DFT results

DFT (r2SCAN) predicts that the complex formed by substitutional fluorine on the oxygen site and substitutional magnesium on the hafnium site in m-HfO2 (net charge -1, at the O lattice position having 3 Hf atoms 2.04 to 2.14 Å away) has a Bader charge of O (mean over 2 atoms 3.6 Å from the defect's centre) of -1.30 e and a Bader charge of O (one atom 3.7 Å from the defect's centre) of -1.36 e.